C$_6$H$_6$IP in P2$_1$/m, No. 11, P = 1 GPa by rVV10 → calculated minimum direct band gap 2.690 eV